| Compound | Symmetry | Functional | Remark | Result |
|---|---|---|---|---|
| MnZrSe3 | P-31c | r2SCAN+rVV10 | - | calculated least direct gap 0.69 eV |
| GdFeO3-type TbVO3 | - | HSE06 | 4f levels left out | calculated least direct gap 2.36 eV; calculated band gap with spin-orbit coupling 2.32 eV |
| Au2SbSe3 | P-1 | r2SCAN+rVV10 | - | calculated least direct gap 0.83 eV |
| Pd3Sc2S6 | P6_3/mmc | HSE06 | - | calculated least direct gap 1.51 eV |